amorphous InGaZnO4 with an O vacancy, quenched at a rate of 3 K/ps, mean over samples
functional: HISS
remark: a learned potential made the glass; not checked against measurements
migration energy for long-range transport measured from the global-minimum site, charge state +2: 1.79 eV